According to r2SCAN meta-GGA, Al4Zn4Ba3 [I-43m, #217] has a Ba 5d PDOS at E_F (states/eV/Ba atom) of 0.75, a Zn 3d PDOS at E_F (states/eV/Zn atom) of 0.014 and an Al 3p PDOS at E_F (states/eV/Al atom) of 0.51.

At the r2SCAN meta-GGA level, BaSr6Zn2 [C2/m] shows an avg. Bader charge (Ba) of 0.83 e, an avg. Bader charge (Sr) of 0.60 e and an avg. Bader charge (Zn) of -2.22 e.

According to r2SCAN meta-GGA, V4SiSe4S4 [F-43m, #216] has a VBM-referenced center of mass of the occupied S 3p partial DOS of -3.35 eV.

At the HSE06 hybrid DFT level, AcCuCl4 [I41/a] shows a calculated E_g^dir of 4.57 eV, a calculated E_gap with SO coupling of 4.50 eV and a calculated minimum direct band gap with spin-orbit coupling of 4.56 eV.

At the r2SCAN meta-GGA level, Al8Mn4Ca [I4/mmm, #139] (remark: metallic, and in good metals electrons carry most of the heat) shows a Pugh's ductility index (B/G) of 1.19, a longitudinal sound velocity of 6.74 km/s, a shear wave velocity of 4.24 km/s, a mean acoustic wave velocity of 4.67 km/s, a θ_D of 552 K and a theoretical minimum κ_L of 1.3 W m-1 K-1.

According to r2SCAN meta-GGA, MnFe2Zn6 [C2/m] has a total magnetic moment per atom of 0.96 μB/atom.

At the r2SCAN+U level, SrNi(SeO4)2 [R-3] shows an atomic volume of 12.7 Å^3/atom.

According to r2SCAN meta-GGA, RuBa3N3 [P63/m, #176] has a ⟨V_Bader⟩(Ba) of 28.8 Å^3, a ⟨V_Bader⟩(Ru) of 20.5 Å^3 and a ⟨V_Bader⟩(N) of 17.2 Å^3.

At the r2SCAN meta-GGA level, Sn3PtCa2 [Cm, #8] shows a small-sphere absorption in water over the 400–700 nm range of 14 μm²/μm³ and a small-sphere absorption in water over the 700–1350 nm range of 5.2 μm²/μm³.

At the r2SCAN meta-GGA level, Ir3Ti2Zr [P4/mmm, #123] shows an elastic stiffness constant C11 of 333 GPa, an elastic stiffness constant C12 of 149 GPa, an elastic stiffness constant C13 of 177 GPa, an elastic stiffness constant C33 of 368 GPa, an elastic stiffness constant C44 of 87.0 GPa and an elastic stiffness constant C66 of 80.5 GPa.

At the r2SCAN meta-GGA level, LaPd4Ag2 [I4/mmm] shows a smallest silver–silver separation d_min of 2.72 Å, a smallest palladium–palladium separation d_min of 2.74 Å and a nearest-neighbour bond length d(La–Pd) of 2.91 Å.

At the r2SCAN+rVV10 level, C10H16N2S4 [P-1] shows an elastic stiffness constant C45 of 0.5 GPa, an elastic stiffness constant C46 of -0.9 GPa and an elastic stiffness constant C56 of 1.0 GPa.